Computed values

G0W0 from r²SCAN predicts that ordered Ba<sub>0.5</sub>Ca<sub>0.5</sub>TeS<sub>3</sub> in R3 (start: r²SCAN) has a minimum direct G0W0 band gap (r2SCAN starting point) of 2.43 eV and a minimum direct gap minus fundamental gap from G0W0 on top of r2SCAN of 0.05 eV.
r2SCAN predicts that SrOsO<sub>3</sub> in Pm-3m has a maximum atomic magnetic moment μ<sub>max</sub> of 0.85 μB, a μ<sub>0M</sub> of 0.00 T, an abs(P(E<sub>F</sub>)) of 0.0 % and an energy change from FM to the most stable non-FM ordering of -8 meV per magnetic atom.
r2SCAN gives TlMoO<sub>3</sub>(IO<sub>3</sub>) in Pna2<sub>1</sub> a net magnetic moment μ of 0.00 μB/atom.
r²SCAN, from the optical spectrum gives orthorhombic NiGe in Pnma a Drude plasma energy ħω_p of 5.13 eV.
PET-MAD, anharmonic (SCPH), static frequency at 300 K, on a structure that the potential relaxed and DFT didn't predicts that MgZnNF in Imma (temperature: 300) has a static-limit frequency of the softest q = 0 optical phonon at 300 K from SCPH with a machine-learned force field of 98 1/cm.
r2SCAN predicts that NaMnSb in P4/nmm has a density ρ of 4.47 g/cm^3, a signed distance to the hull of all other phases (positive above) of -152 meV atom⁻¹ and a cohesive energy (E<sub>coh</sub>) of 2.80 eV atom⁻¹. In experiments on it, the density is 4.39 g/cm³ (Cu2Sb type, measured density).
r2SCAN predicts that TiTc<sub>3</sub> in P4/mmm has an E<sub>form</sub> of -0.29 eV atom⁻¹.
r2SCAN gives SrCa<sub>3</sub>Pt in Cmmm an energy width of the hyperbolic regime of 0.00 eV, a C* of 18, a CIE L* of 83, a CIELAB a* of -4, a colour coordinate b* of 17 and a smallest eigenvalue of the plasma frequency tensor of 2.25 eV.
r²SCAN+rVV10 predicts that NaTl<sub>3</sub>Se<sub>4</sub> in I422 (remark: without LO-TO splitting) has a highest Γ-point phonon frequency of 200 1/cm.
r2SCAN predicts that ordered BaSn<sub>0.5</sub>Ge<sub>0.5</sub>O<sub>3</sub> in Fm-3m has a clamped-ion permittivity ε<sub>∞</sub> computed with the r2SCAN functional of 4.82.
r²SCAN+rVV10 predicts that Li2HgOCl2 in Cmc21 has a net magnetic moment μ of 0.00 μB/atom.
r2SCAN gives BaAlGe in P6<sub>3</sub>/mmc a net magnetic moment μ of 0.00 μB/atom.
r2SCAN gives BaOs4As12 in Im-3 a density ρ of 9.35 g/cm^3, a signed distance to the hull of all other phases (positive above) of 20 meV atom⁻¹, a cohesive energy (E<sub>coh</sub>) of 4.42 eV atom⁻¹ and an electronic density of states at the Fermi level N(E<sub>F</sub>) of 0.65 per eV per atom.
r2SCAN gives LiCdAs in P4/nmm an E<sub>form</sub> of -0.45 eV atom⁻¹.
r²SCAN+rVV10 predicts that WSeS in P-3m1 has a density ρ of 8.32 g/cm^3, a signed distance to the hull of all other phases (positive above) of 18 meV atom⁻¹ and a cohesive energy (E<sub>coh</sub>) of 5.47 eV atom⁻¹.
HSE06+D3 gives RbNaTe in Pnma an atomic volume of 33.1 A^3/atom.